Computed values

- H6 K1 Rh1 Sr1 (space group F-43m), (110) in-plane biaxial strain of +3%: GGA-PBEsol total (electronic + ionic) dielectric constant 9.1
- C3 Ta2 Zr1 (space group Immm): r²SCAN lowest zone-center optical phonon frequency (negative if imaginary) 119.2 cm^-1
- C1 Ga2 O1 (space group R-3m): GGA-PBEsol volume per atom 11.0 A^3/atom
- Au1 Pd3 (space group I4/mmm): HSE lowest zone-center optical phonon frequency (negative if imaginary) 117.2 cm^-1
- Cd2 Mg2 S1 Te3 (space group Cm): r²SCAN effective mass of electrons 0.18 m_0
- Ba1 Ni1 O8 Si2 Sr2 (space group P-3m1): r²SCAN formation energy per atom -2.97 eV atom⁻¹
- Al2 Ba1 Se4 (space group Cccm): PET-MAD-S 1.6+D3(BJ) (machine-learned potential) formation energy per atom -1.53 eV atom⁻¹
- Fe2 Ga1 Mn1 (space group Fm-3m): GGA-PBEsol (remark: not the ground state) density of states N(E) averaged over approximately E_F ± 0.2 eV 0.420 states/eV per atom, ⟨v_F⟩ 1.684 10⁵ m/s, degree of spin polarisation around E_F 75.41 %, maximum site-projected spin moment 2.320 μ_B
- I4 In1 Li1 Na2 (space group I4/mmm): HISS+SOC calculated minimum direct band gap 2.150 eV, harmonic mean of the directional hole effective masses 0.235 m_0, Hill-averaged shear modulus G_H 8.35 GPa, Young's modulus E in the Hill approximation 21.47 GPa, C11 33.51 GPa, C12 5.37 GPa
- InGaAl3Sb5 (space group Imm2): HSE compression modulus 53 GPa
- Ag2 Cl6 Zr1 (space group R-3), (0001) in-plane biaxial strain of -2%: r2SCAN+D3(BJ) strain-induced change in total energy 2.346 meV atom⁻¹, average in-plane stress (tensile positive) -0.774 GPa
- Ba1 N2 Ti1 (space group P4/nmm): r²SCAN (remark: without LO-TO splitting) highest optical phonon frequency at Γ 798 cm^-1
- SrAu3Ag2 (space group P6/mmm): GGA-PBEsol lowest zone-center optical phonon frequency (negative if imaginary) 24.63 cm^-1, basal-plane resistivity due to electron-phonon scattering at room temperature 16.11 μΩ·cm, phonon-limited electrical resistivity ρ_c at room temperature 7.199 μΩ·cm, electron-phonon coupling strength λ 0.313, electronic mean free path at room temperature 12.73 nm
- MgSn3O4 (space group Pmm2): LDA formation energy per atom -1.61 eV atom⁻¹
- L12 TiPt3, -1% [111] uniaxial strain: optB86b-vdW density of states N(E) averaged over approximately E_F ± 0.2 eV 0.458 states/eV per atom, ⟨v_F⟩ 2.458 10⁵ m/s, strain-induced change in total energy 1.823 meV atom⁻¹, stress along the uniaxial loading direction (positive for tension) -3.778 GPa
- Ir1 Mg1 Sc1 Si1 (space group F-43m): r²SCAN (remark: without LO-TO splitting) highest optical phonon frequency at Γ 348 cm^-1
- As1 B2 P1 (space group I-42d), -4.5% [110] uniaxial strain: r²SCAN (remark: doubtful) total (electronic + ionic) dielectric constant 9.3
- Ir5 Pt3 (space group P4/mmm), at 7.5 gigapascals: PET-MAD-S 1.6 (machine-learned potential) volume per atom 14.2 A^3/atom
- Cu3Ge (space group I4/mmm): rVV10 density of states N(E) averaged over approximately E_F ± 0.2 eV 0.274 states/eV per atom, ⟨v_F⟩ 8.238 10⁵ m/s
- Mo1 Se6 Sn1 Ta1 (space group P3m1): rVV10 compression modulus 41 GPa
- Se1 Si1 Zr3 (space group Cmcm), (001) in-plane biaxial strain of +2.4%: GGA-PBEsol density of states N(E) averaged over approximately E_F ± 0.2 eV 0.709 states/eV per atom, strain-induced change in total energy 11.14 meV atom⁻¹, average in-plane stress (tensile positive) 3.193 GPa
- MgBe2HgTe4 (space group P-42m): GGA-PBEsol harmonic mean of the directional hole effective masses 0.215 m_0, Hill-averaged shear modulus G_H 21.42 GPa, Young's modulus E in the Hill approximation 55.94 GPa, highest phonon frequency at q = 0 for the cell used in the calculation 451.0 cm^-1, Voigt-Reuss-Hill Poisson ratio ν_VRH 0.306, longitudinal sound velocity v_l (polycrystalline) 3.668 km s⁻¹
- Cd1 Mg1 S1 Te1 (space group P3m1), +1% strain along the [0001] axis, no transverse cell relaxation: optPBE-vdW (remark: without LO-TO splitting) highest optical phonon frequency at Γ 329 cm^-1
- Rb2NaKH4 (space group Cmmm): HSE lowest zone-center optical phonon frequency (negative if imaginary) -96.44 cm^-1